Relaxed structures from a DFT study of a Ga vacancy near the interface of Al2O3 on In0.5Ga0.5As(110)

They can include metastable forms and reference structures, such as a clean host or a free molecule. Learned potentials proposed many of the starting structures, and made any amorphous part.

A periodic cell (Al60As54Ga29H4In24O90, charge -2, net moment 1 μB), relaxed in r2SCAN:
261
Lattice="11.849 0 0 0 12.4576 0 0.4713 -0.3127 30.4117" pbc="T T T"
As 1.645 4.119 0.141
As 1.624 8.223 0.181
As 7.37 8.257 0.166
As 1.622 12.418 0.308
As 7.82 4.136 0.407
Ga 3.091 6.18 0.481
Ga 9.086 1.895 0.618
Ga 8.908 6.444 0.636
Ga 8.95 10.028 0.702
Ga 2.752 2.081 0.843
Ga 2.734 10.288 0.806
As 7.737 12.278 0.784
H 8.54 12.291 2.069
In 0.23 4.126 2.357
In 0.277 8.215 2.437
In 6.122 4.163 2.483
As 10.437 6.196 2.547
In 6.069 8.209 2.457
In 0.173 12.354 2.499
As 10.486 2.029 2.617
As 4.454 2.117 2.601
As 4.438 6.165 2.574
As 10.446 10.239 2.627
As 4.411 10.255 2.59
In 5.848 12.401 2.681
Ga 9.005 2.025 4.647
As 1.692 4.125 4.579
As 7.66 4.11 4.614
Ga 9.038 6.19 4.631
As 1.738 8.222 4.622
As 7.631 8.243 4.582
Ga 8.996 10.315 4.645
As 1.729 12.404 4.625
Ga 3.067 2.062 4.686
Ga 3.131 6.16 4.661
Ga 3.073 10.311 4.68
As 7.604 12.405 4.654
In 0.118 -0.037 6.703
As 4.439 2.045 6.747
As 10.354 2.029 6.726
In 0.109 4.108 6.682
In 6.068 4.106 6.725
As 4.454 6.169 6.734
As 10.357 6.181 6.721
In 6.056 8.242 6.699
In 0.11 8.254 6.689
As 4.461 10.328 6.707
As 10.364 10.341 6.693
In 6.04 -0.033 6.765
As 1.708 -0.034 8.78
As 7.637 -0.033 8.824
Ga 9.004 2.041 8.837
Ga 3.055 2.057 8.826
As 1.678 4.12 8.785
As 7.632 4.112 8.829
Ga 3.06 6.19 8.79
Ga 9.005 6.189 8.826
As 1.692 8.266 8.776
As 7.64 8.262 8.785
Ga 3.07 10.337 8.757
Ga 9.005 10.346 8.773
As 4.416 6.194 10.843
As 4.455 10.337 10.777
As 10.357 10.353 10.815
In 6.004 -0.005 10.894
In 11.965 -0.027 10.88
As 10.348 2.044 10.921
As 4.402 2.059 10.905
In 6.026 4.121 10.935
In 11.954 4.114 10.909
As 10.358 6.195 10.903
In 6.04 8.251 10.886
In 11.966 8.277 10.899
Ga 3.094 10.324 12.832
As 1.726 -0.062 12.94
Ga 3.061 6.217 12.92
Ga 8.985 10.388 12.883
As 7.579 0.007 12.958
Ga 3.064 2.045 13.03
Ga 8.956 2.054 13.028
As 1.71 4.128 12.979
As 7.601 4.144 13.037
Ga 8.983 6.214 13.007
As 1.665 8.29 12.998
As 7.622 8.278 12.958
As 4.53 10.364 14.807
In 11.787 12.269 14.882
As 10.451 2.038 15.031
As 4.39 6.207 14.986
As 10.008 10.408 15.039
In 6.067 0.023 15.146
In 11.986 4.151 15.092
As 10.401 6.242 15.051
In 6.045 8.25 15.088
In 11.779 8.509 15.064
As 4.407 2.084 15.151
In 6.03 4.124 15.188
Ga 2.622 6.515 16.706
Ga 3.021 10.366 16.712
As 1.612 -0.046 16.871
As 7.966 3.82 17.041
As 7.842 -0.057 17.07
Ga 2.757 2.067 17.052
Ga 9.018 6.055 17.113
As 1.4 8.554 17.171
As 1.496 4.329 17.324
As 7.432 7.947 17.296
Ga 9.686 1.736 17.425
Al 8.514 10.13 17.866
H 4.056 10.45 17.885
O 10.19 10.275 18.07
H 7.178 4.001 18.324
O 3.61 6.638 18.338
O 10.875 2.899 18.472
O 3.327 1.475 18.875
O 9.959 5.63 18.907
O 10.408 0.569 18.98
O 5.013 4.037 19.129
Al 11.341 4.527 19.153
Al 10.863 11.331 19.192
Al 2.03 0.053 19.28
Al 3.831 5.267 19.391
O 5.67 11.943 19.541
Al 3.949 7.824 19.611
O 5.177 9.05 19.563
O 7.721 10.212 19.56
O 0.694 11.235 19.634
Al 7.072 8.534 19.726
Al 11.18 1.861 19.965
Al 4.06 2.649 19.96
O 8.666 7.859 19.981
Al 4.715 10.679 20.141
O 2.807 4.074 20.229
O 3.008 11.146 20.152
O 1.085 1.359 20.271
Al 8.964 6.245 20.262
O 6.015 2.301 20.429
Al 6.278 4.019 20.404
O 0.711 5.679 20.404
O 2.44 8.279 20.428
Al 1.616 9.936 20.419
O 4.592 6.443 20.518
Al 6.28 0.608 20.619
O 7.367 5.406 20.601
O 11.815 8.783 20.619
O 10.952 3.623 20.758
O 10.165 10.921 20.841
Al 0.918 7.367 20.908
Al 8.44 11.044 20.892
O 8.005 0.357 21.036
Al 1.677 4.594 21.478
O 6.609 7.984 21.451
O 3.58 2.11 21.647
Al 5.983 6.313 21.626
O 10.625 1.203 21.659
Al 1.884 1.772 21.767
O 5.457 4.454 21.938
O 9.829 5.968 21.866
Al 11.238 9.95 21.889
O 5.006 10.298 21.981
O 5.362 0.442 22.084
Al 8.94 1.348 22.145
Al 10.156 4.218 22.211
O 1.247 10.149 22.178
O 7.791 10.426 22.426
O 1.172 3.19 22.519
Al 6.386 9.312 22.532
O 8.709 3.104 22.555
O 2.635 5.44 22.695
O 0.582 7.033 22.715
Al 4.877 1.986 22.949
Al 11.467 0.407 22.999
O 1.418 0.518 22.95
Al 10.643 7.158 22.977
O 10.468 8.884 23.11
O 5.224 6.553 23.207
Al 4.775 11.637 23.17
Al 4.322 5.009 23.307
O 11.026 11.254 23.326
O 8.898 0.429 23.672
O 11.094 4.366 23.698
Al 1.993 9.694 23.663
O 2.895 8.184 23.813
O 6.457 1.97 23.927
Al 1.966 6.618 23.902
O 4.281 3.411 24.04
Al 7.951 11.366 23.965
O 4.104 0.748 24.122
Al 7.617 3.287 24.076
O 3.256 10.893 24.124
O 6.063 8.778 24.169
O 6.244 11.654 24.191
O 11.182 1.543 24.329
Al 0.46 2.978 24.259
Al 4.518 7.64 24.39
Al 2.363 0.557 24.457
O 7.006 4.763 24.628
O 10.142 6.737 24.611
Al 10.744 10.018 24.555
O 3.572 6.025 24.905
O 0.733 9.669 24.895
O 2.058 2.223 24.97
O 8.866 10.232 24.95
Al 6.004 0.66 25.245
Al 9.534 1.263 25.17
Al 11.227 5.33 25.225
O 8.838 2.894 25.319
O 0.906 6.381 25.383
Al 3.699 2.769 25.558
O 12.081 3.829 25.822
O 7.717 0.427 25.942
Al 6.545 8.521 25.866
Al 3.346 10.999 25.939
O 2.091 -0.209 26.023
O 7.525 7.025 26.044
Al 9.277 7.034 26.132
O 4.826 8.143 26.131
O 5.012 1.779 26.337
Al 6.87 5.311 26.252
O 4.931 11.456 26.338
O 10.787 10.281 26.351
Al 3.788 5.598 26.621
O 3.002 3.974 26.727
O 10.191 5.636 26.735
Al 0.673 9.924 26.732
O 10.097 1.385 26.841
O 2.54 9.698 26.823
Al 8.996 10.077 26.765
O 7.14 9.807 26.919
O 5.385 5.403 27.038
Al 8.99 3.027 27.111
Al 1.192 6.795 27.12
Al 1.324 3.65 27.198
O 9.454 8.351 27.288
O 2.907 6.941 27.44
O 7.744 4.296 27.454
Al 3.748 8.548 27.513
O 12.166 8.256 27.572
Al 7.926 0.316 27.7
Al 5.764 10.714 27.702
Al 1.776 0.314 27.772
O 0.949 1.964 27.789
O 0.745 5.244 27.925
O 0.514 11.452 27.93
O 9.09 11.446 27.961
Al 4.967 1.193 28.077
Al 11.09 1.834 28.203
O 8.048 1.972 28.238
O 6.296 -0.14 28.311
O 3.387 0.568 28.278
O 10.404 3.482 28.281
Al 10.857 5.186 28.315
O 4.749 9.554 28.496
Al 10.683 8.235 28.604
Al 6.963 3.306 28.817
Al 10.742 11.464 28.753
O 5.445 2.558 29.016
O 10.522 6.58 29.333
O 10.707 0.695 29.476
O 10.603 9.798 29.476
H 4.636 5.876 29.748

A periodic cell (Al60As54Ga29H4In24O90, charge -2, net moment 1 μB), relaxed in r2SCAN:
261
Lattice="11.849 0 0 0 12.4576 0 0.4713 -0.3127 30.4117" pbc="T T T"
As 1.632 4.078 0.149
As 7.373 8.246 0.139
As 1.628 8.191 0.181
As 1.614 12.371 0.322
As 7.832 4.132 0.399
Ga 3.078 6.137 0.485
Ga 9.101 1.888 0.586
Ga 8.919 6.439 0.603
Ga 8.948 10.032 0.659
Ga 2.734 10.251 0.826
As 7.742 12.274 0.775
Ga 2.727 2.034 0.852
H 8.534 12.286 2.065
In 0.211 4.089 2.356
In 0.266 8.187 2.422
In 6.065 8.171 2.431
In 6.116 4.124 2.458
As 10.428 6.168 2.532
In 0.158 12.315 2.504
As 10.471 1.991 2.616
As 4.443 2.079 2.599
As 4.431 6.125 2.569
As 4.408 10.214 2.613
As 10.426 10.204 2.609
In 5.84 12.365 2.671
Ga 8.986 1.967 4.648
As 1.669 4.073 4.579
As 7.646 4.055 4.592
Ga 3.11 6.108 4.648
Ga 9.019 6.14 4.611
As 1.722 8.176 4.61
As 7.608 8.19 4.571
Ga 8.973 10.261 4.629
As 1.706 12.352 4.637
Ga 3.045 2.009 4.679
Ga 3.057 10.263 4.7
As 7.581 12.351 4.66
As 4.404 1.978 6.745
As 10.324 1.958 6.744
In 6.035 4.035 6.682
In 11.927 4.04 6.678
As 4.424 6.1 6.723
As 10.33 6.12 6.708
In 6.021 8.18 6.682
In 11.931 8.195 6.662
As 4.429 10.267 6.745
As 10.327 10.277 6.686
In 11.939 12.351 6.713
In 6.011 12.362 6.775
As 1.661 8.19 8.75
Ga 3.014 1.969 8.821
As 1.634 4.034 8.791
As 7.6 4.027 8.782
Ga 3.018 6.107 8.769
Ga 8.957 6.114 8.798
As 7.591 8.19 8.777
Ga 3.037 10.265 8.807
Ga 8.955 10.275 8.76
As 1.663 12.343 8.806
Ga 8.966 1.952 8.861
As 7.584 12.347 8.857
In 5.959 4.007 10.842
As 4.372 6.101 10.818
In 11.892 8.197 10.827
As 10.303 10.278 10.799
As 4.344 1.946 10.906
In 11.893 4.015 10.909
As 10.303 6.101 10.874
In 5.984 8.172 10.876
As 4.395 10.259 10.867
In 11.922 12.337 10.912
In 5.975 -0.1 10.964
As 10.287 1.939 10.979
As 7.541 4.012 12.927
Ga 2.977 6.142 12.866
As 1.593 8.198 12.911
As 7.609 8.199 12.92
Ga 3.017 10.239 12.935
Ga 8.989 10.316 12.901
Ga 2.993 1.926 13.026
As 1.654 4.025 12.977
Ga 8.896 6.086 12.95
As 1.627 12.304 13.019
Ga 8.863 1.909 13.091
As 7.496 12.317 13.085
In 5.8 4.045 14.882
As 4.337 6.204 14.891
In 11.665 8.342 14.879
As 10.341 6.064 14.954
In 6.044 8.216 15.027
As 4.382 10.228 15.007
In 11.728 12.151 15.028
As 4.365 1.92 15.119
In 11.964 3.999 15.119
As 9.961 10.268 15.077
As 10.332 1.927 15.191
In 6.059 12.296 15.423
Ga 2.6 6.374 16.643
Ga 2.712 9.967 16.798
As 7.42 4.215 16.976
As 1.684 12.278 16.96
Ga 2.812 2.018 17.06
Ga 9.067 6.035 17.054
As 1.067 8.192 17.093
As 7.437 7.898 17.249
As 1.549 4.242 17.292
Ga 9.851 1.876 17.653
H 6.458 5.045 17.767
O 10.399 10.18 18.149
H 3.492 9.537 18.185
O 3.605 6.622 18.267
As 7.662 2.393 18.503
O 11.176 2.913 18.516
Al 9.06 9.236 18.503
O 10.03 5.625 18.828
O 3.382 1.526 18.919
O 10.505 0.57 18.996
O 5.106 4.022 19.219
Al 11.444 4.569 19.211
Al 10.978 11.35 19.229
Al 2.122 0.14 19.325
Al 3.974 5.336 19.413
Al 3.868 7.971 19.411
O 5.817 11.925 19.507
O 5.204 9.134 19.601
O 7.853 10.153 19.578
O 8.784 7.919 19.708
Al 6.962 8.565 19.675
O 0.794 11.179 19.73
Al 11.231 1.902 20.034
Al 4.058 2.727 20.052
O 2.895 4.166 20.246
Al 9.033 6.281 20.176
O 1.104 1.346 20.305
O 2.296 8.364 20.319
Al 4.861 10.758 20.281
O 3.163 11.292 20.268
Al 6.511 3.968 20.381
O 7.411 5.556 20.446
O 0.752 5.66 20.42
O 4.62 6.646 20.426
Al 1.879 10.105 20.542
Al 6.292 0.679 20.575
O 10.919 3.649 20.767
O 10.206 10.905 20.841
O 5.827 2.359 20.916
Al 8.462 11.112 20.89
O 8.013 0.41 21.04
Al 0.884 7.354 20.96
O 11.29 8.309 21.077
O 6.808 8.021 21.402
Al 1.778 4.636 21.523
Al 6.02 6.392 21.521
O 10.627 1.233 21.671
O 3.508 2.072 21.656
Al 1.846 1.774 21.817
O 9.825 6.018 21.8
O 5.632 4.637 21.884
O 5.312 0.284 21.991
Al 11.168 9.905 21.986
O 5.067 10.208 22.047
Al 8.931 1.438 22.136
Al 10.14 4.29 22.206
O 1.208 9.985 22.171
O 7.859 10.474 22.438
O 1.179 3.233 22.503
O 8.687 3.185 22.554
Al 6.51 9.293 22.556
O 2.777 5.445 22.716
Al 4.961 1.946 22.763
O 0.708 6.966 22.772
Al 10.738 7.297 22.8
Al 11.438 0.442 23.034
O 1.397 0.508 22.971
O 5.26 6.699 23.11
Al 4.799 11.593 23.202
Al 4.517 5.06 23.298
O 10.454 8.95 23.323
O 11.061 11.278 23.343
O 8.939 0.485 23.648
O 11.102 4.366 23.673
Al 1.985 9.669 23.713
O 6.507 1.946 23.822
O 4.369 3.409 23.912
Al 2.087 6.598 23.925
O 2.943 8.206 23.865
Al 7.988 11.434 23.977
O 4.16 0.751 24.078
Al 7.572 3.336 24.06
O 3.248 10.898 24.107
Al 0.468 3.016 24.238
O 6.185 8.802 24.195
O 6.278 11.675 24.193
O 11.186 1.593 24.342
Al 2.415 0.584 24.435
Al 4.598 7.692 24.386
O 10.207 6.737 24.487
O 6.834 4.747 24.662
Al 10.771 10.113 24.651
O 2.103 2.261 24.907
O 3.736 6.047 24.909
O 0.756 9.748 24.954
O 8.911 10.371 25.014
Al 11.293 5.397 25.145
Al 6.017 0.721 25.177
Al 9.516 1.333 25.159
O 8.813 2.965 25.299
Al 3.755 2.82 25.439
O 1.005 6.399 25.388
O 12.137 3.886 25.783
O 7.733 0.503 25.905
Al 6.607 8.543 25.899
Al 3.356 11.015 25.933
O 2.136 -0.162 26.009
O 7.585 7.038 25.995
Al 9.35 7.069 26.011
O 4.88 8.205 26.13
O 5.033 1.821 26.279
Al 6.885 5.362 26.278
O 4.94 11.45 26.326
O 10.824 10.352 26.45
Al 3.867 5.631 26.638
O 3.069 4.007 26.659
O 10.269 5.699 26.669
O 10.107 1.454 26.818
O 2.574 9.725 26.845
Al 0.718 9.958 26.788
Al 9.01 10.122 26.803
O 7.171 9.833 26.959
Al 9.011 3.082 27.095
Al 1.386 3.691 27.143
O 5.448 5.512 27.15
Al 1.248 6.819 27.121
O 9.491 8.371 27.21
O 2.963 6.974 27.435
O 7.791 4.36 27.451
Al 3.799 8.58 27.518
O 12.206 8.275 27.573
Al 1.815 0.375 27.743
Al 7.927 0.377 27.668
O 0.977 2.014 27.746
Al 5.777 10.753 27.705
O 0.803 5.262 27.917
O 0.577 11.507 27.946
Al 4.981 1.258 28.033
O 9.085 11.516 27.965
Al 11.117 1.891 28.176
O 8.06 2.027 28.213
O 6.301 -0.083 28.275
O 3.411 0.628 28.287
O 10.425 3.536 28.255
Al 10.901 5.229 28.256
O 4.783 9.585 28.519
Al 10.69 8.251 28.555
Al 10.765 11.499 28.701
Al 6.983 3.365 28.795
O 5.458 2.63 28.957
O 10.533 6.601 29.294
O 10.73 0.737 29.441
O 10.594 9.822 29.422
H 4.621 5.83 29.753

A periodic cell (Al60As54Ga29H4In24O90, charge -1), relaxed in r2SCAN:
261
Lattice="11.849 0 0 0 12.4576 0 0.4713 -0.3127 30.4117" pbc="T T T"
As 1.65 4.1 0.132
As 7.365 8.241 0.135
As 1.631 8.206 0.168
As 1.627 12.402 0.303
As 7.826 4.122 0.39
Ga 3.089 6.161 0.476
Ga 9.092 1.877 0.583
Ga 8.909 6.431 0.598
Ga 8.943 10.017 0.662
Ga 2.75 2.062 0.834
Ga 2.74 10.273 0.789
As 7.741 12.266 0.771
H 8.539 12.279 2.057
In 0.218 4.11 2.331
In 6.122 4.147 2.449
In 0.27 8.204 2.407
In 6.065 8.193 2.423
As 10.433 6.184 2.52
In 0.165 12.337 2.478
As 10.48 2.011 2.6
As 4.455 2.104 2.591
As 4.438 6.147 2.564
As 4.412 10.24 2.582
As 10.437 10.224 2.599
In 5.845 12.387 2.655
Ga 8.998 2.006 4.627
As 1.68 4.109 4.557
As 7.662 4.095 4.579
Ga 3.118 6.144 4.635
Ga 9.034 6.176 4.597
As 1.732 8.21 4.594
As 7.625 8.227 4.554
Ga 8.987 10.299 4.614
As 1.718 12.389 4.611
As 7.597 12.389 4.639
Ga 3.054 2.046 4.659
Ga 3.064 10.3 4.66
In 11.948 8.245 6.645
In 0.106 -0.052 6.68
In 6.025 -0.045 6.738
As 4.425 2.031 6.724
As 10.343 2.012 6.724
In 6.053 4.089 6.66
In 11.945 4.091 6.652
As 4.441 6.152 6.709
As 10.35 6.17 6.696
In 6.039 8.228 6.652
As 4.45 10.317 6.697
As 10.349 10.328 6.672
Ga 3.042 6.175 8.749
As 1.684 8.256 8.735
As 7.615 8.251 8.75
Ga 3.058 10.33 8.74
Ga 8.98 10.331 8.737
As 1.691 -0.047 8.769
As 7.622 -0.043 8.81
Ga 3.043 2.037 8.792
Ga 8.991 2.031 8.832
As 1.665 4.1 8.763
As 7.621 4.098 8.764
Ga 8.982 6.18 8.78
In 5.996 4.105 10.825
As 4.39 6.181 10.811
In 6.012 8.239 10.837
In 11.925 8.268 10.814
As 4.427 10.332 10.788
As 10.339 10.353 10.776
In 6.003 -0.024 10.877
In 11.948 -0.036 10.861
As 4.385 2.034 10.886
In 11.927 4.099 10.868
As 10.337 6.18 10.861
As 10.32 2.026 10.951
Ga 3.004 10.307 12.798
As 7.596 4.14 12.91
Ga 3.011 6.239 12.864
As 1.597 8.278 12.925
As 7.642 8.271 12.886
Ga 9.071 10.323 12.895
As 1.655 -0.062 12.967
As 7.627 -0.034 12.973
Ga 2.987 2.042 12.964
As 1.664 4.131 12.956
Ga 8.987 6.199 12.966
Ga 8.933 2.069 13.07
In 5.698 0 14.704
As 4.396 10.254 14.835
In 5.888 4.18 14.879
As 4.372 6.3 14.894
In 11.725 12.266 14.941
As 10.424 6.204 15.005
In 6.117 8.279 15.007
In 11.784 8.497 15.015
As 4.313 2.136 15.118
In 11.988 4.092 15.105
As 9.991 10.363 15.093
As 10.346 2.035 15.175
Ga 2.671 6.477 16.682
Ga 2.915 10.332 16.779
As 1.593 -0.029 16.921
As 7.457 4.237 17.003
Ga 2.746 2.098 17.115
Ga 9.098 6.054 17.067
As 1.359 8.457 17.158
As 1.549 4.351 17.286
As 7.423 7.89 17.25
Ga 9.882 1.896 17.66
H 6.496 5.05 17.815
H 3.946 10.412 17.952
O 10.343 10.161 18.151
O 3.631 6.573 18.345
As 7.672 2.365 18.469
O 11.235 2.895 18.531
Al 9.022 9.206 18.539
O 10.04 5.614 18.846
O 3.358 1.498 18.919
O 10.496 0.558 18.995
O 5.113 3.952 19.236
Al 11.443 4.549 19.246
Al 10.942 11.327 19.227
Al 2.092 0.106 19.316
Al 3.969 5.236 19.44
O 5.795 11.871 19.523
Al 3.858 7.811 19.594
O 5.103 9.045 19.571
O 7.798 10.099 19.608
O 8.739 7.869 19.717
Al 6.909 8.51 19.674
O 0.771 11.141 19.685
Al 11.225 1.871 20.055
Al 4.065 2.652 20.079
Al 9.022 6.239 20.197
Al 4.803 10.697 20.238
O 1.091 1.296 20.324
O 2.883 4.085 20.262
O 3.116 11.256 20.277
Al 6.516 3.894 20.406
O 0.755 5.607 20.443
O 2.29 8.316 20.366
O 7.408 5.493 20.47
O 4.599 6.503 20.529
Al 1.832 10.068 20.542
Al 6.265 0.597 20.622
O 10.881 3.611 20.778
O 10.18 10.856 20.836
O 5.819 2.282 20.898
Al 8.435 11.057 20.912
Al 0.864 7.3 20.999
O 7.994 0.355 21.051
O 11.278 8.264 21.071
O 6.749 7.967 21.396
Al 1.78 4.573 21.548
Al 6.044 6.302 21.578
O 10.609 1.187 21.68
O 3.497 2.017 21.681
Al 1.833 1.718 21.838
O 9.807 5.973 21.821
O 5.667 4.541 21.939
O 5.275 0.232 22.02
Al 11.137 9.855 21.992
O 5.039 10.155 22.015
Al 8.911 1.386 22.148
Al 10.109 4.239 22.229
O 1.176 9.945 22.173
O 1.158 3.179 22.517
O 7.838 10.417 22.453
O 8.654 3.132 22.564
Al 6.478 9.249 22.555
O 2.776 5.387 22.735
Al 4.928 1.88 22.811
O 0.687 6.914 22.793
Al 10.716 7.241 22.833
Al 11.412 0.392 23.049
O 1.373 0.456 22.992
O 5.275 6.624 23.154
Al 4.764 11.52 23.206
Al 4.524 4.992 23.343
O 10.427 8.897 23.324
O 11.03 11.225 23.342
O 8.917 0.431 23.655
O 11.079 4.318 23.69
Al 1.964 9.61 23.715
O 6.475 1.875 23.845
O 4.337 3.343 23.941
Al 2.074 6.537 23.945
O 2.926 8.144 23.857
Al 7.96 11.383 23.998
O 4.127 0.684 24.108
Al 7.526 3.275 24.075
O 3.238 10.82 24.114
O 6.151 8.758 24.194
O 6.247 11.604 24.191
Al 0.442 2.967 24.259
O 11.159 1.543 24.355
Al 4.579 7.638 24.399
Al 2.381 0.545 24.46
O 10.186 6.689 24.508
O 6.78 4.683 24.68
Al 10.746 10.06 24.656
O 2.077 2.217 24.931
O 3.717 5.994 24.931
O 0.732 9.691 24.953
O 8.888 10.31 25.02
Al 5.966 0.63 25.209
Al 9.485 1.282 25.169
Al 11.271 5.347 25.167
O 8.778 2.913 25.306
O 0.986 6.347 25.401
Al 3.73 2.769 25.476
O 12.111 3.837 25.803
O 7.706 0.429 25.909
Al 6.586 8.504 25.899
Al 3.344 10.971 25.938
O 2.11 -0.22 26.02
O 7.56 6.992 25.994
Al 9.324 7.024 26.029
O 4.859 8.164 26.139
O 5.018 1.779 26.3
Al 6.856 5.319 26.289
O 4.93 11.433 26.325
O 10.805 10.31 26.451
O 3.046 3.963 26.685
Al 3.845 5.585 26.663
O 10.242 5.652 26.685
O 10.075 1.407 26.827
O 2.557 9.68 26.845
Al 0.7 9.917 26.79
Al 8.99 10.079 26.81
O 7.148 9.792 26.961
Al 8.986 3.04 27.101
Al 1.226 6.777 27.133
Al 1.362 3.648 27.167
O 5.426 5.469 27.174
O 9.468 8.33 27.222
O 2.941 6.932 27.449
O 7.77 4.322 27.457
Al 3.777 8.538 27.529
O 12.185 8.234 27.576
Al 7.911 0.333 27.675
Al 5.76 10.718 27.709
Al 1.795 0.326 27.764
O 0.957 1.967 27.76
O 0.776 5.224 27.929
O 0.557 11.458 27.956
O 9.068 11.471 27.974
Al 4.969 1.219 28.051
Al 11.096 1.846 28.177
O 8.028 1.987 28.214
O 6.286 -0.124 28.288
O 3.399 0.584 28.279
O 10.403 3.49 28.261
Al 10.876 5.186 28.271
O 4.755 9.56 28.521
Al 10.673 8.215 28.562
Al 10.747 11.46 28.708
Al 6.958 3.33 28.802
O 5.436 2.589 28.987
O 10.517 6.566 29.303
O 10.713 0.699 29.447
O 10.583 9.786 29.43
H 4.643 5.859 29.756
